DFT results

Calculations on a (001) slab of monoclinic GeNi2Si (space group P2_1, no. 4) (13.7 Å film) with PBE yield a density of states within about 0.2 eV of the Fermi level of 0.425 states/eV per atom.